Computed values

The point defect Ca(Si) in 4H-SiC (4H polytype, charge -1, spin 1/2, on the quasi-cubic site of Si, about Cs symmetry, nucleus: Si with 4 C at 1.85 to 1.89 Å, 4.44 Å from the atom with the most spin, mean of 2 alike) was studied in HSE06 hybrid DFT (remark: rough, as it's sensitive to the k-mesh; the isotropic part lacks core polarization), where its isotropic HFCC of ²⁹Si equals -2.92 MHz and its ²⁹Si dipolar hyperfine coupling T (A∥ = a_iso + 2T) equals -2.52 MHz.